Computed values

α-quartz SiO2 in P3221, interstitial F next to interstitial F, charge -1, spin 1/2, about C1 symmetry, nucleus: F with 1 Si at 1.70 Å, part of the defect, 2.46 Å from the atom with the most spin
functional: r2SCAN on HSE06 geometries
remark: this charge is never the stable one; HSE06, which gave the structure, may spread the hole too far; in a test radical the isotropic part was over 25% off the all-electron value
isotropic part of the fluorine-19 hyperfine coupling: -18.8 MHz
anisotropic ¹⁹F hyperfine constant b (A∥ = a + 2b): 10.7 MHz

monoclinic hafnium oxide in P21/c, F substituting for O next to N substituting for O, charge +1, spin 1/2, on the O site with 3 Hf at a mean 2.08 Å and the O site with 3 Hf at a mean 2.08 Å, about C1 symmetry, nucleus: F with 3 Hf at 2.17 to 2.28 Å and 1 O at 2.48 Å, part of the defect, 2.76 Å from the atom with the most spin
functional: PBEsol on HSE06 geometries
remark: this charge is never the stable one; in a test radical the isotropic part was over 25% off the all-electron value
isotropic part of the fluorine-19 hyperfine coupling: 15.0 MHz
anisotropic ¹⁹F hyperfine constant b (A∥ = a + 2b): 13.1 MHz

bixbyite indium oxide, F substituting for O next to Mg substituting for In, charge +1, spin 1/2, on the In site with 6 O at a mean 2.18 Å, about C1 symmetry, nucleus: F with 1 Mg at 2.14 Å and 3 In at 2.23 to 2.42 Å, part of the defect, 3.02 Å from the atom with the most spin
functional: PBEsol on HSE06 geometries
remark: in a test radical the isotropic part was over 25% off the all-electron value
isotropic part of the fluorine-19 hyperfine coupling: -5.29 MHz
anisotropic ¹⁹F hyperfine constant b (A∥ = a + 2b): 3.12 MHz

InGaZnO4 in P2/m, F on O's site next to interstitial F, Ga and Zn ordered in rows, charge +2, spin 1, on the O site with 2 Ga and 2 Zn at a mean 1.99 Å, about C1 symmetry, nucleus: F with 1 Ga at 1.84 Å, part of the defect, 5.86 Å from the atom with the most spin
functional: DD-PBE0 on HSE06 geometries
remark: the defect's images may have set the spin's place
isotropic part of the fluorine-19 hyperfine coupling: -0.77 MHz
anisotropic ¹⁹F hyperfine constant b (A∥ = a + 2b): -0.69 MHz
Voronoi spin population of the atom: 0.001 electrons

4H-silicon carbide in P63mc, F interstitial next to an O interstitial, 4H polytype, charge 0, spin 1/2, about Cs symmetry, nucleus: F with 2 Si at 1.80 to 2.06 Å, part of the defect, 2.09 Å from the atom with the most spin
functional: HSE
remark: this charge is never the stable one; in a test radical the isotropic part was over 25% off the all-electron value
isotropic part of the fluorine-19 hyperfine coupling: 178 MHz
anisotropic ¹⁹F hyperfine constant b (A∥ = a + 2b): 65.9 MHz

diamond cubic Si in Fd-3m, Zn on Si's site next to interstitial F, charge +1, spin 1, about Cs symmetry, nucleus: F with 1 Si at 1.64 Å and 1 Zn at 2.09 Å, part of the defect, 3.1 Å from the atom with the most spin
functional: r2SCAN on HSE06 geometries
remark: the ground state is unsure; not fully relaxed; sensitive to the k-mesh; in a test radical the isotropic part was over 25% off the all-electron value
isotropic part of the fluorine-19 hyperfine coupling: 5.08 MHz
anisotropic ¹⁹F hyperfine constant b (A∥ = a + 2b): -2.34 MHz